{"formula": "intermediate in the aqueous cleavage of the Si-N bond of Si(CH3)(OH)2-NHSiH3 (a cluster model of SiCN) by acid hydrolysis with H3O⁺", "case": "3 further explicit waters, etchant at 1 mol/L, associative path; at this point: adduct", "xc": "ωB97M-V/SMD//B3LYP-D4", "WBI(Si–N_leaving)": 0.42, "intrinsic atomic orbital (IAO) charge on the Si center [e]": 1.75, "IAO charge on the leaving N [e]": -0.93}
{"formula": "sixth transition state in the aqueous cleavage of the Si-N bond of Si(NH2)2(OH)-NHSiH3 (a cluster model of silicon nitride) by H2F3⁻", "case": "3 further explicit waters, etchant at 1 mol/L, associative path; at this point: Si-N breaks", "xc": "ωB97M-V/SMD//B3LYP-D4", "WBI(Si–N_leaving)": 0.13, "intrinsic atomic orbital (IAO) charge on the Si center [e]": 1.88, "IAO charge on the leaving N [e]": -1.00}
{"formula": "fifth intermediate in the aqueous cleavage of the Si-N bond of Si(NH2)3-N(SiH3)2 (a cluster model of silicon nitride) by HF with HCl", "case": "3 further explicit waters, etchant at 1 mol/L, its parts already together, associative path; at this point: adduct", "xc": "ωB97M-V/SMD//B3LYP-D4", "WBI(Si–N_leaving)": 0.41, "intrinsic atomic orbital (IAO) charge on the Si center [e]": 1.75, "IAO charge on the leaving N [e]": -1.09}
{"formula": "third transition state in the aqueous cleavage of the Si-N bond of Si(NH2)2F-NHSiH3 (a cluster model of silicon nitride) by acid hydrolysis with H3O⁺", "case": "2 further explicit waters, etchant at 1 mol/L, associative path; at this point: Si-O forms", "xc": "ωB97M-V/SMD//B3LYP-D4", "WBI(Si–N_leaving)": 0.75, "intrinsic atomic orbital (IAO) charge on the Si center [e]": 1.86, "IAO charge on the leaving N [e]": -1.21, "Si-O Wiberg bond order (forming bond)": 0.06}
{"formula": "first transition state in the aqueous cleavage of the Si-N bond of Si(NH2)2F-NHSiH3 (a cluster model of silicon nitride) by NH2OH (by its O)", "case": "3 further explicit waters, etchant at 1 mol/L, associative path; at this point: Si-O forms", "xc": "ωB97M-V/SMD//B3LYP-D4", "WBI(Si–N_leaving)": 0.79, "intrinsic atomic orbital (IAO) charge on the Si center [e]": 1.85, "IAO charge on the leaving N [e]": -1.19, "Si-O Wiberg bond order (forming bond)": 0.08}
{"formula": "first intermediate in the aqueous cleavage of the Si-N bond of Si(OH)3-NHSi(OH)3 (a cluster model of silicon nitride) by water", "case": "3 further explicit waters, in pure water, associative path; at this point: adduct", "xc": "ωB97M-V/SMD//B3LYP-D4", "WBI(Si–N_leaving)": 0.48, "intrinsic atomic orbital (IAO) charge on the Si center [e]": 1.86, "IAO charge on the leaving N [e]": -0.96}
{"formula": "intermediate in the aqueous cleavage of the Si-N bond of Si(OH)3-N(SiH3)2 (a cluster model of silicon nitride) by water (helped by H2PO4⁻)", "case": "3 further explicit waters, etchant at 1 mol/L, associative path; at this point: adduct", "xc": "ωB97M-V/SMD//B3LYP-D4", "WBI(Si–N_leaving)": 0.39, "intrinsic atomic orbital (IAO) charge on the Si center [e]": 1.85, "IAO charge on the leaving N [e]": -1.10}
{"formula": "first transition state in the aqueous cleavage of the Si-N bond of Si(NH2)F2-NH2 (a cluster model of silicon nitride) by HF with H3O⁺", "case": "3 further explicit waters, etchant at 1 mol/L, its parts already together, associative path; at this point: Si-F forms and H transfer", "xc": "ωB97M-V/SMD//B3LYP-D4", "WBI(Si–N_leaving)": 0.93, "intrinsic atomic orbital (IAO) charge on the Si center [e]": 1.98, "IAO charge on the leaving N [e]": -1.05, "Si-F Wiberg bond order (forming bond)": 0.13}
{"formula": "third transition state in the aqueous cleavage of the Si-N bond of Si(NH2)3-NHSi(OH)3 (a cluster model of silicon nitride) by acid hydrolysis with H3O⁺", "case": "3 further explicit waters, etchant at 1 mol/L, associative path; at this point: 2 H transfers", "xc": "ωB97M-V/SMD//B3LYP-D4", "WBI(Si–N_leaving)": 0.73, "intrinsic atomic orbital (IAO) charge on the Si center [e]": 1.74, "IAO charge on the leaving N [e]": -1.21}
{"formula": "second transition state in the aqueous cleavage of the Si-N bond of Si(OH)3-NHSiF3 (a cluster model of silicon nitride) by HF with H3O⁺", "case": "3 further explicit waters, etchant at 1 mol/L, its parts already together, associative path; at this point: H transfer", "xc": "ωB97M-V/SMD//B3LYP-D4", "WBI(Si–N_leaving)": 0.70, "intrinsic atomic orbital (IAO) charge on the Si center [e]": 1.91, "IAO charge on the leaving N [e]": -1.22}
{"formula": "first intermediate of Si-N bond cleavage by HF2⁻ in the silicon nitride cluster model Si(NH2)3-NHSiH3 in aqueous solution", "case": "3 further explicit waters, etchant at 1 mol/L, associative path; at this point: adduct", "xc": "ωB97M-V/SMD//B3LYP-D4", "WBI(Si–N_leaving)": 0.74, "intrinsic atomic orbital (IAO) charge on the Si center [e]": 1.76, "IAO charge on the leaving N [e]": -1.18, "Si–F Wiberg index for the newly created bond": 0.46}
{"formula": "second intermediate along the H3PO4-mediated Si–N hydrolysis pathway of an aqueous Si(NHSiH3)2(NH2)-NHSiH3 cluster representing Si3N4", "case": "3 further explicit waters, etchant at 1 mol/L, associative path; at this point: adduct", "xc": "ωB97M-V/SMD//B3LYP-D4", "WBI(Si–N_leaving)": 0.42, "intrinsic atomic orbital (IAO) charge on the Si center [e]": 1.73, "IAO charge on the leaving N [e]": -0.93, "Si–O Wiberg index for the newly created bond": 0.74}
{"formula": "the fourth intermediate in the aqueous cleavage of the Si-N bond of Si(NH2)2F-N(SiH3)2 (a cluster model of silicon nitride) by water (helped by H3PO4)", "case": "3 further explicit waters, etchant at 1 mol/L, associative path; at this point: adduct", "xc": "ωB97M-V/SMD//B3LYP-D4", "WBI(Si–N_leaving)": 0.63, "intrinsic atomic orbital (IAO) charge on the Si center [e]": 1.79, "IAO charge on the leaving N [e]": -1.33}
{"formula": "third transition state in the aqueous cleavage of the Si-N bond of Si(NH2)3-N(SiH3)2 (a cluster model of silicon nitride) by water", "case": "3 further explicit waters, in pure water, associative path; at this point: Si-N breaks", "xc": "ωB97M-V/SMD//B3LYP-D4", "WBI(Si–N_leaving)": 0.18, "intrinsic atomic orbital (IAO) charge on the Si center [e]": 1.76, "IAO charge on the leaving N [e]": -1.16}
{"formula": "the third transition state in the aqueous cleavage of the Si-N bond of Si(NHSiH3)3-NH2 (a cluster model of silicon nitride) by NH2O⁻", "case": "3 further explicit waters, etchant at 1 mol/L, associative path; at this point: Si-O forms", "xc": "ωB97M-V/SMD//B3LYP-D4", "WBI(Si–N_leaving)": 0.40, "intrinsic atomic orbital (IAO) charge on the Si center [e]": 1.70, "IAO charge on the leaving N [e]": -0.74, "Si-O Wiberg bond order (forming bond)": 0.11}
{"formula": "second transition state for Si-N bond cleavage in the silicon nitride cluster model Si(OH)3-NH2 by H3PO4 in water", "case": "3 further explicit waters, etchant at 1 mol/L, associative path; at this point: Si-N breaks", "xc": "ωB97M-V/SMD//B3LYP-D4", "WBI(Si–N_leaving)": 0.15, "intrinsic atomic orbital (IAO) charge on the Si center [e]": 1.92, "IAO charge on the leaving N [e]": -0.84}
{"formula": "transition state 2 for aqueous-phase rupture of the Si–N bond by H₂O in a Si(OH)3-NHBH2 cluster representing SiBN", "case": "3 further explicit waters, in pure water, associative path; at this point: Si-N breaks and H transfer", "xc": "ωB97M-V/SMD//B3LYP-D4", "WBI(Si–N_leaving)": 0.47, "intrinsic atomic orbital (IAO) charge on the Si center [e]": 1.85, "IAO charge on the leaving N [e]": -0.92}
{"formula": "the third intermediate in the aqueous cleavage of the Si-N bond of Si(NHSiH3)(NH2)2-NH2 (a cluster model of silicon nitride) by H3PO4", "case": "3 further explicit waters, etchant at 1 mol/L, associative path; at this point: adduct", "xc": "ωB97M-V/SMD//B3LYP-D4", "WBI(Si–N_leaving)": 0.49, "intrinsic atomic orbital (IAO) charge on the Si center [e]": 1.76, "IAO charge on the leaving N [e]": -0.78, "Si–O Wiberg index for the newly created bond": 0.79}
{"formula": "fourth transition state in the aqueous cleavage of the Si-N bond of Si(NH2)F2-N(SiH3)2 (a cluster model of silicon nitride) by HF", "case": "3 further explicit waters, etchant at 1 mol/L, associative path; at this point: Si-N breaks", "xc": "ωB97M-V/SMD//B3LYP-D4", "WBI(Si–N_leaving)": 0.14, "intrinsic atomic orbital (IAO) charge on the Si center [e]": 1.97, "IAO charge on the leaving N [e]": -1.16}
{"formula": "the second transition state in the aqueous cleavage of the Si-N bond of Si(NH2)3-N(SiH3)2 (a cluster model of silicon nitride) by H2PO4⁻", "case": "3 further explicit waters, etchant at 1 mol/L, associative path; at this point: H transfer", "xc": "ωB97M-V/SMD//B3LYP-D4", "WBI(Si–N_leaving)": 0.46, "intrinsic atomic orbital (IAO) charge on the Si center [e]": 1.70, "IAO charge on the leaving N [e]": -1.21}
{"formula": "first transition state in the aqueous cleavage of the Si-N bond of Si(OSiH3)(NH2)2-NHSiH3 (a cluster model of silicon oxynitride) by acid hydrolysis with H3O⁺", "case": "3 further explicit waters, etchant at 1 mol/L, associative path; at this point: Si-O forms", "xc": "ωB97M-V/SMD//B3LYP-D4", "WBI(Si–N_leaving)": 0.80, "intrinsic atomic orbital (IAO) charge on the Si center [e]": 1.79, "IAO charge on the leaving N [e]": -1.19, "Si-O Wiberg bond order (forming bond)": 0.17}
{"formula": "the second transition state in the aqueous cleavage of the Si-N bond of Si(NH2)F2-NHSiH3 (a cluster model of silicon nitride) by HF2⁻", "case": "3 further explicit waters, etchant at 1 mol/L, associative path; at this point: 2 H transfers", "xc": "ωB97M-V/SMD//B3LYP-D4", "WBI(Si–N_leaving)": 0.60, "intrinsic atomic orbital (IAO) charge on the Si center [e]": 1.94, "IAO charge on the leaving N [e]": -1.06}
{"formula": "first transition structure in the reaction where the OH⁻ anion cleaves the Si–N bond of Si(NH2)F2–NHSiH3 (a molecular model of silicon nitride) in water", "case": "3 further explicit waters, etchant at 1 mol/L, associative path; at this point: Si-O forms and H transfer", "xc": "ωB97M-V/SMD//B3LYP-D4", "WBI(Si–N_leaving)": 0.83, "intrinsic atomic orbital (IAO) charge on the Si center [e]": 1.94, "IAO charge on the leaving N [e]": -1.23, "Si-O Wiberg bond order (forming bond)": 0.09}
{"formula": "the sixth transition state in the aqueous cleavage of the Si-N bond of Si(NH2)3-N(SiH3)2 (a cluster model of silicon nitride) by H3PO4 with H3O⁺", "case": "3 further explicit waters, etchant at 1 mol/L, its parts already together, associative path; at this point: Si-N breaks", "xc": "ωB97M-V/SMD//B3LYP-D4", "WBI(Si–N_leaving)": 0.12, "intrinsic atomic orbital (IAO) charge on the Si center [e]": 1.79, "IAO charge on the leaving N [e]": -1.17}